DFT results

When O interstitial in amorphous In2O3 (at a site where it rests at charge 0 as a peroxide ion, with O bonded to In at 2.23 Å, In at 2.31 Å, In at 2.49 Å, and O bonded to In at 2.16 Å, In at 2.43 Å) is calculated with HISS (remark: a learned potential made the glass; not checked against measurements, and a related check on crystals missed; one site in one model), the trap depth Ec − Et (0/2-) is 0.97 eV and the trap level Et − Ev (0/2-) is 1.87 eV.

We ran HSE on an O self-interstitial in ordered Hf0.5Zr0.5O2 (space group Pc) (polar orthorhombic phase, Hf and Zr in alternate (001) planes, charge -1, spin 1/2, about C1 symmetry, nucleus: O with 1 O at 2.00 Å, 2 Zr at 2.07 to 2.09 Å and 1 Hf at 2.33 Å, part of the defect, 2.0 Å from the atom with the most spin) (remark: this charge is never the stable one) and found that its ¹⁷O isotropic hyperfine coupling constant is -85.0 MHz, its ¹⁷O axial hyperfine parameter b with A∥ = a + 2b is -62.1 MHz, its ¹⁷O quadrupole coupling constant is -6.30 MHz, its electric field gradient asymmetry parameter is 0.49, its net spin within the atom's Voronoi cell is 0.379 electrons and its s-orbital spin population in the atom's PAW sphere is 0.013 electrons.

We ran optB88-vdW//rev-vdW-DF2 on Co(CH2CHCH2)(CO)3 adsorbed on the Co/Si-terminated CoSi(100) surface (remark: the same calculation in rev-vdW-DF2 missed its lab check on binding energies; some starts fell apart, so it may be short-lived) and found that its adsorption free energy in the harmonic approximation at 200 °C and 10 Pa is -0.42 eV, its adsorption free energy in the harmonic approximation at 300 °C and 10 Pa is -0.10 eV and its adsorption free energy in the harmonic approximation at 400 °C and 10 Pa is 0.21 eV.

We ran LAK + Boltzmann transport with a constant mean free path on In1 Ni1 Y1 (space group P-62m) (r2SCAN structure) (remark: not checked against measurements) and found that its transverse orbital magnetoresistance ratio averaged over three axes for field times mean free path of 100 T nm is 2.4 %, its transverse orbital magnetoresistance ratio averaged over three axes for field times mean free path of 1000 T nm is 48 %, its orbital Δρ/ρ (B ∥ I, three-axis average, Bℓ = 100 T nm) is 1.2 % and its orbital Δρ/ρ (B ∥ I, three-axis average, Bℓ = 1000 T nm) is 19 %.

We ran LAK on r2SCAN geometries on an O atom (bonded to 3 Ga; 3.01 Å from the defect) at an O vacancy holding one H (charge -1; as H on metal; the missing O was bonded to 3 Ga; nearest metals Ga at 1.6 Å, Ga at 1.6 Å, Ga at 2.1 Å, Ga at 3.3 Å and Ga at 3.4 Å) in Ga2O3 in the amorphous state (remark: such values missed their lab check; a learned potential made the glass; metals trap two of the electrons, and in HSE06 such forms are almost never as stable as charge +1) and found that its ¹⁷O C_Q is 3.92 MHz.

When the gas-phase reaction Ta(O)Et3 → Ta(O)HEt2 + C2H4 is calculated with transition-state theory on ωB97M(2)//ωB97M-V (remark: not checked against measurements; the saddle lies below the separated products), the log10(k∞/s⁻¹) at 200 °C is -1.8, the log10(k∞/s⁻¹) at 300 °C is 0.6 and the log10(k∞/s⁻¹) at 400 °C is 2.3.

We ran B3LYP-D4/C-PCM on the first transition state in the aqueous cleavage of the Si-Si bond of SiH(OH)-Si on an edge of a ten-atom cage cut from silicon and capped with H, as on a (100) face (a cluster model of silicon) by HF2⁻ (3 further explicit waters, etchant at 1 mol/L, associative path; at this point: Si-F forms and 2 H transfers) and found that its d(Si–Si) for the bond to the leaving group is 2.345 Å, its magnitude of the unstable-mode frequency is 130 cm-1, its Si···F distance for the bond being formed is 2.177 Å and its entering group–reaction centre–leaving group angle is 84 degrees.

When an unsupported 8-cation-layer (101) slab cleaved from ferroelectric o-ZrO2 (Pca21) (polar axis c, 1×2 cell, with 3 × (F⁻ added on the positive face and O replaced by F on the negative face) per 74 Å² cell) is calculated with one-shot HSE06 on r2SCAN+rVV10 orbitals and geometries (remark: not checked against measurements; the k-mesh can miss a band edge), the electron affinity of the P+ face measured from the bulk EC is 2.91 eV and the EA (bulk band edge, negative polar face) is 1.72 eV.

We ran DD-PBE0 on HSE06 geometries on a Zn vacancy neighboring a Sn atom occupying an In lattice site in InGaZnO4 (IGZO) (space group P2/m) (Ga and Zn ordered in rows, charge 0, spin 1/2, on the In site with 6 O at a mean 2.19 Å, about C1 symmetry, nucleus: O with 1 Ga at 1.89 Å and 1 Zn at 1.99 Å, with the most spin) (remark: this charge is never the stable one) and found that its ¹⁷O isotropic hyperfine coupling constant is -45.2 MHz, its ¹⁷O axial hyperfine parameter b with A∥ = a + 2b is -128 MHz, its ¹⁷O quadrupole coupling constant is -14.0 MHz and its net spin within the atom's Voronoi cell is 0.863 electrons.

We ran harmonic transition-state theory on r2SCAN+rVV10//rev-vdW-DF2 on the surface step Al(Me-amd)(C2H5)* → Al(C2H5)* + Me-amd* on the Al/Co-terminated CoAl(110) surface (Me-amd: N,N'-dimethylacetamidinate) (remark: the same calculation in rev-vdW-DF2 missed its lab check on barriers; the slab's lower magnetic state isn't used) and found that its lg(k_fwd/s⁻¹) at 200 °C is 10.0, its lg(k_fwd/s⁻¹) at 300 °C is 10.3, its lg(k_fwd/s⁻¹) at 400 °C is 10.5 and its 300 °C reverse rate constant per site at unit coverages, log10(k/s⁻¹) is 7.9.

When Zn on Si's site in 4H-SiC (space group P63mc) (4H polytype, hexagonal (h) Si site, charge -2, no free-carrier scattering, 1e20 defects/cm³, averaged over directions) is calculated with r2SCAN + T-matrix and Boltzmann transport (remark: this method missed its lab check on dopants that give free carriers; the defect's scattering is probably a little low), the suppression of the phonon thermal conductivity at 300 K is 53 % and the excess thermal resistivity at 300 K is 2.6 m K/kW.

We ran ωB97M-V//ωB97X-D3(BJ) on the gas-phase dissociative ionization e⁻ + InMeCl2 → InMeCl⁺ + Cl + 2 e⁻ (remark: not checked against measurements) and found that its thermochemical threshold at 0 K is 10.89 eV.

We ran r2SCAN+rVV10 on the reaction [C4H10O3P]* + Mo(PhEt)2 → [C4H10O3P]Mo(PhEt)* + PhEt (Mo(PhEt)2 = bis(ethylbenzene)molybdenum) at a full inhibitor layer of butylphosphonic acid (bound by BuPO3H2 → PC4H10O3* + ½ H2; 5.9 per nm²) on clean molybdenum (110) surface (1.54 nm² cell) (remark: not checked against measurements; a structure isn't fully relaxed; from a constrained structure, not a true saddle) and found that its apparent barrier (transition state vs. separated reactants) is 7.22 eV and its reaction barrier from the adsorbed state is 7.73 eV.

We ran HSE06 ΔSCF on r2SCAN+rVV10 geometries on a surface Al atom (bonded to 3 O, and to C and Zn of the adsorbate; 0.3 Å above the adsorbate-free surface's top heavy atom) beside intact adsorbed ZnEt2 on bare (0001) surface of α-Al2O3 (coverage 0.73 per nm²) (remark: its lab check passed, but had no case like this; its calibration, in a metal, may not carry over; at best metastable, as a reacted form is lower) and found that its Al 2p3/2 BE (vs. E_vac of the adsorbate-free surface, one-point calibration to experiment) is 78.77 eV.

When surface decomposition of H2O* to OH* + H* on the Si termination of NiSi2(111) is calculated with RPBE//rev-vdW-DF2 (remark: not checked against measurements), the reaction energy at infinite separation of the adsorbed species is -1.13 eV.

When the dissociative attachment process e + LuOF → F⁻ + LuO in the gas phase is calculated with PBE0-D3(BJ)//ωB97X-D3(BJ) (remark: not checked against measurements), the thermochemical threshold at 0 K is 2.32 eV.

We ran HSE06 on r2SCAN geometries on an O atom (bonded to 2 In and 2 Ga; to 2 In and 1 Ga without the defect; 3.44 Å from the defect) at an O vacancy holding one H (charge -1; as H on metal; the missing O was bonded to 2 In and 1 Zn; nearest metals Ga at 1.1 Å, Zn at 1.8 Å, Zn at 2.0 Å, In at 3.3 Å and Zn at 3.4 Å) in amorphous In-Ga-Zn oxide (In:Ga:Zn = 3:1:1) (remark: such values missed their lab check; a learned potential made the glass; it may ionize in a larger cell; metals trap two of the electrons, and in HSE06 such forms are almost never as stable as charge +1) and found that its ¹⁷O C_Q is 2.57 MHz.

When CO adsorbed on Ir(111) precovered with 5.8 O per nm² (1.03 nm² cell) is calculated with optB88-vdW//rev-vdW-DF2 (remark: the same calculation in rev-vdW-DF2 missed its lab check on clean surfaces), the adsorbate binding energy (negative = attractive) is -2.07 eV and the adsorption energy difference from the bare surface (positive if weaker) is 0.06 eV.

We ran ωB97M-V//ωB97X-D3(BJ) on gaseous TaI4 (name: tantalum tetraiodide) and found that its Ta 5d character of the orbital vacated on vertical ionization is 64 %, its I 5p character of the orbital vacated on vertical ionization is 31 %, its proportion of the orbital vacated on vertical ionisation lying outside the occupied shells of the free atoms is 4 % and its r.m.s. radius of the orbital that loses an electron on vertical ionisation is 2.0 Å.

When the reaction OH(surface) + 1/2 Br2(g) → Br(surface) + 1/2 O2(g) + 1/2 H2(g) on hydroxyl-terminated monoclinic-phase HfO2(001) carrying 7.6 bridging OH groups per nm², after 3.8 OH groups per nm² were each replaced by one Br (1.05 nm² cell) is calculated with rev-vdW-DF2//r2SCAN+rVV10 (remark: not checked against measurements), the mean ΔE_rxn from zero up to this coverage is 1.98 eV.

We ran PBE0-D3(BJ)//ωB97X-D3(BJ) on the gas-phase DEA reaction SiH2FBr + e⁻ → SiH2F⁻ + Br (remark: not checked against measurements) and found that its thermochemical threshold at 0 K is 2.68 eV.

We ran HSE on the Au interstitial in sinoite (disilicon dinitride oxide) and found that its distance between Au and its nearest neighbor O in the +1 charge state is 2.32 Å, its distance between Au and its nearest neighbor O in the 0 charge state is 2.55 Å and its distance between Au and its nearest neighbor O in the -1 charge state is 2.42 Å.

When the reaction O-SiH2(NEt2)* + O → O-SiH(NEt2)* + OH (hydrogen abstraction by a radical; following O-H* + SiH2(NEt2)2 → O-SiH2(NEt2)* + HNEt2; the grafted Si is bonded to one O of the surface) on α-cristobalite SiO2(101) with 4.9 single Si-OH groups per nm² (1.63 nm² cell) is calculated with r2SCAN+rVV10 (remark: not checked against measurements; a lower path may exist; a spin crossing wasn't calculated; the path was followed in a higher electronic state; the saddle may be that of another motion), the energy barrier measured from the adsorbed state is 0.01 eV, the apparent activation energy (TS relative to the separated reactants) is -0.19 eV, the reverse activation barrier measured from the adsorbed final state is 6.37 eV and the overall energy barrier including desorption (largest rise from any state to a later one) is 5.98 eV.

We ran r²SCAN on a Ga atom (bonded to 4 O; 3.77 Å from the defect) at an O vacancy (charge +2; the missing O was bonded to 3 In; nearest metals In at 1.9 Å, In at 2.3 Å, In at 2.4 Å, In at 3.1 Å and Ga at 3.2 Å) in amorphous In-Ga oxide (In:Ga = 1:1) (remark: not checked against measurements; a learned potential made the glass; without the cell's charged background, about 0.2 eV higher per unit of positive charge; with the core hole its sign may differ) and found that its initial-state ΔBE(Ga 1s) vs. the Ga mean in the defect-free film is 0.25 eV and its ΔEB(Ga 1s, initial state) with respect to the same site in the defect-free cell is 0.28 eV.